Simulation summary

## dimerized Si(100)-(2×1) slab with one Si–OH and one Si–H bond per dimer (all Si–OH on the same side of the row), band of the Hf-O stretch of O bonded to Hf and Si (mixed with the motion of the slab's own bonds; Si-O stretch of O bonded to Hf and Si; one mode per cell) at the reacting site before the step O-H* + O-HfCl3* → (O)2HfCl2* + HCl (earlier: HfCl4 binds at O-H and loses Cl as HCl), 1.2 nm² supercell
DFT-PBEsol results
mean internuclear distance r of the bonds taking part in the stretch: 1.924 Å

## α-cristobalite SiO2(101) with 4.9 single silanols per nm², band of the Si-O stretch of OH bonded to Hf and Si (one mode per cell) at the reacting site after the step O-HfI3* + H2O → O-HfI2(OH)* + HI (earlier: HfI4 binds at O-H and loses I as HI), 1.6 nm² cell
rev-vdW-DF2 results
remark: the product may have lower forms
mean internuclear distance r of the bonds taking part in the stretch: 1.693 Å

## Ru(0001) + 1/4 ML O (hcp hollows, 2×2), band of the symmetric Ru-O stretch of O bonded to Hf and two Ru (one mode per cell) at the reacting site after the step HfCl4 → HfCl3* + Cl*, 1.0 nm² supercell
rev-vdW-DF2 results
remark: the product may have lower forms
mean internuclear distance r of the bonds taking part in the stretch: 2.207 Å

## β-Si3N4(0001) with 6.0 NH2 and 6.0 NH per nm², band of the symmetric Si-O stretch of O bonded to C and Si (mixed with the Si-C stretch of CH2 bonded to C and Si; skeletal bend at Si bonded to C, N and two O; the higher in wavenumber of 2 such; one mode per cell) at the reacting site after the step N-H* + Si(nPr)(OMe)3 → N-Si(nPr)(OMe)2* + MeOH, 1.5 nm² cell
rev-vdW-DF2 results
remark: the product may have lower forms
mean internuclear distance r of the bonds taking part in the stretch: 1.671 Å